Q: What does ωB97M-V/SMD//B3LYP-D4 with 12 explicit outer waters and a learned potential's vibrations give for the aqueous conversion of [Y(C2H7O7P2)(H2O)6]²⁺ (square antiprismatic, singlet, ligand bound by 2 phosphoryl O, protonated at alcohol O and phosphoryl O ×3) to [Y(C2H7O7P2)(H2O)7]²⁺ (square antiprismatic, singlet, ligand bound by 1 phosphoryl O, protonated at alcohol O and phosphoryl O ×3) (balanced by liquid water; ligand, in any protonation state: 1-hydroxyethane-1,1-diphosphonate) (remark: not checked against measurements; unsure by about 10 kJ/mol)?
A: The standard Gibbs energy change at 25 °C is 7.0 kJ/mol.

Task: estimate the PBEsol on HSE06 geometries result for Mg on Ga's site next to Zn on Ga's site in wurtzite GaN in P63mc (charge -1, spin 1/2, about C1 symmetry, nucleus: Ga with 4 N at 1.94 to 1.96 Å, 4.86 Å from the atom with the most spin) (remark: the isotropic part lacks core polarization).
Answer: isotropic ⁶⁹Ga hyperfine coupling a -14.5 MHz and axial ⁶⁹Ga hyperfine coupling b (A∥ = a + 2b) 3.46 MHz

Task: estimate the r²SCAN+rVV10 result for GaMe3 adsorbed on Ge(110), with one H on each top Ge atom (intact molecule, surface coverage 0.74 nm^-2) (remark: not checked against measurements).
Answer: adsorption energy (negative if bound) -0.44 eV

Q: What does r²SCAN+rVV10 give for the band of the O-H stretch of weakly hydrogen-bonded OH bonded to Mg and Si (one mode per cell) at the reacting site after the step Mg-O-H* + Hf(NMe2)4 → Mg-O-Hf(NMe2)3* + HNMe2 (earlier: MgCp2 binds at O-H and loses Cp as CpH, then H2O replaces the grafted group's Cp with OH, releasing CpH) on α-cristobalite SiO2(101) with 4.9 single silanols per nm² (1.6 nm² cell) (remark: such values missed their lab check in r2SCAN+rVV10; the product may have lower forms)?
A: The harmonic wavenumber is 3658 cm-1 and the harmonic wavenumber with D in place of H is 2664 cm-1.

Task: estimate the ωB97X-D3(BJ) result for WH$_3$Cl$_2$ + AlH$_3$ → WH$_4$Cl + AlH$_2$Cl (gas-phase ligand exchange).
Answer: transition-state entropy at 298 K and 1 bar (relative to the separated reactants, doublet path, step 1 of 2) -163.5 J/(mol K) and zero-point contribution to the transition-state enthalpy (relative to the separated reactants, doublet path, step 1 of 2) 15.9 kJ/mol

Q: What does ωB97M-V/C-PCM//B3LYP-D4 give for the oxidative attack of H$_2$O$_2$ together with HCl on the Si–Si bond of the silicon model cluster SiH$_2$F-SiH$_3$ in water (3 additional explicit water molecules, 1 M preassociated etchant, single-step oxidation) (remark: this method missed its lab check; the change with temperature is unreliable)?
A: The log10 of the Eyring rate per bond in s⁻¹ (80 °C, 1 mol/L of preassociated etchant) is -3.7.

Task: estimate the DD-r²SCAN result for an interstitial ruthenium atom in Si (spin-polarized, total moment 1 μB at charge state +1 and 2 μB at charge state 0) (remark: such values missed their lab check).
Answer: relaxation energy (charge +1, from the geometry of charge 0) 0.02 eV, Huang Rhys factor (charge +1, from the geometry of charge 0) 1.1, effective phonon energy (charge +1, along the +1/0 configuration coordinate) 22 meV, relaxation energy (charge 0, from the geometry of charge +1) 0.02 eV, Huang Rhys factor (charge 0, from the geometry of charge +1) 1.1 and effective phonon energy (charge 0, along the +1/0 configuration coordinate) 22 meV

Task: estimate the harmonic transition-state theory on optB88-vdW//rev-vdW-DF2 result for the reaction Ti(N(CH3)2)2Cl2* → Ti(CH3NCH2)(N(CH3)2)Cl2* + H* on Si-terminated C49-TiSi2(021) (axes a < c < b) (remark: the same calculation in rev-vdW-DF2 missed its lab check on barriers; the barrier may be too low, as DFT didn't follow the whole path).
Answer: log10 of the forward rate constant in s⁻¹ (200 °C) 5.1, log10 of the forward rate constant in s⁻¹ (300 °C) 6.4, log10 of the forward rate constant in s⁻¹ (400 °C) 7.3, log10 of the backward rate constant in s⁻¹ (300 °C, per site at unit coverages) 3.9 and log10 of the reaction probability per collision from the gas (300 °C) -0.7

Task: estimate the r²SCAN+rVV10 result for the removal of one surface atom as AuCl3(g) on gold (100) surface, bare before adsorption, with 5.9 × 10¹⁴ Cl atoms/cm² adsorbed (1.34 nm² surface cell) (remark: not checked against measurements; an upper bound).
Answer: removal energy (at the easiest site found, with any ligands taken from the surface) 4.96 eV

Task: estimate the r²SCAN result for Si substituting for W at the (211) twin boundary in C11b WSi2 (one antisite atom per 0.85 nm²) (remark: not checked against measurements).
Answer: segregation energy from a substitutional site in bulk WSi2 (negative if bound) (most stable site) -2.37 eV

Task: estimate the harmonic transition-state theory on RPBE//rev-vdW-DF2 result for the decomposition of AlH(CH$_3$)$_2$* to AlH(CH$_3$)* + CH$_3$* on CH$_3$-covered Al/Ir-terminated IrAl(110) at 7.8 CH$_3$/nm² (surface cell area 1.02 nm²) (remark: the saddle has no imaginary mode on a rigid slab; the surface itself rearranges; the layer rearranges into a higher form than its reference, and a lower one may exist; any barrier to entering the layer is left out).
Answer: log10 of the reaction probability per collision from the gas (300 °C, if the layer doesn't block it) -31.7

Q: What does r²SCAN give for cleavage through a sheet of interstitial O in the (111) plane of CoSi2 in Fm-3m (fluorite-type structure, 2.05 O per nm² or 1 per 4 primitive cells of the plane, neutral cell, cut between atomic planes 1.53 Å apart, with Si outermost on both sides)?
A: The rigid separation energy (rigidly separated, far apart) is 3.505 J/m².

Task: estimate the optB88-vdW//rev-vdW-DF2 result for the reaction SiH2Cl2* → SiH2Cl* + Cl* on Ni-terminated δ-Ni2Si(100) (axes b < a < c) precovered with 5.7 Cl per nm² (1.05 nm² cell) (remark: the same calculation in rev-vdW-DF2 missed its lab check on clean surfaces' barriers; the layer rearranges into a higher form than its reference, and a lower one may exist; the barrier may be too high, as the path starts above the reactants' lowest state).
Answer: activation barrier from the adsorbed reactant 0.77 eV

Task: estimate the HSE06 on r²SCAN geometries result for an O atom (bonded to 2 In and 1 Ga; 2.23 Å from the defect) at an O vacancy (charge +2; the missing O was bonded to 3 In and 1 Ga; nearest metals In at 2.2 Å, In at 2.3 Å, Ga at 2.4 Å, In at 2.5 Å and In at 3.3 Å) in a-In–Ga–Zn–O with cation ratio In:Ga:Zn = 2:1:1 (remark: such values missed their lab check; a learned potential made the glass).
Answer: quadrupole coupling C_Q of ¹⁷O 5.80 MHz

Q: What does HSE give for an yttrium-on-aluminum substitution neighboring a gallium-on-aluminum substitution in sapphire (Al$_2$O$_3$) (ground-state configuration in each charge state) (remark: not checked against measurements)?
A: The transition level above the valence band top at a hydrostatic volume change of -1.5% (0/-2) is 7.509 eV, the transition level above the valence band top at a hydrostatic volume change of +1.5% (0/-2) is 7.174 eV, the transition level above the valence band top at -2% biaxial strain in the (001) plane (0/-2) is 7.606 eV, the transition level above the valence band top at +2% biaxial strain in the (001) plane (0/-2) is 6.824 eV, the transition level above the valence band top at -1% strain under uniaxial stress along [100] in the most favourable orientation (0/-2) is 7.387 eV and the transition level above the valence band top at +1% strain under uniaxial stress along [100] in the most favourable orientation (0/-2) is 7.250 eV.

Task: estimate the HISS result for the oxygen vacancy with 2 adjacent Hf replaced by 2 Al near the interface between amorphous HfO$_2$ and amorphous SiO$_2$ (z = 1.2 Å into amorphous HfO$_2$, with z = 0 at interface 1) (remark: one site in one model; one charge is only metastable; the glass itself may hold the carrier; a nearby site is lower; a lower state of another sort isn't counted; includes a wider rearrangement of the stack; the same calculation in HSE06 missed its lab check).
Answer: transition level above valence band of amorphous HfO2 (0/-1) 6.82 eV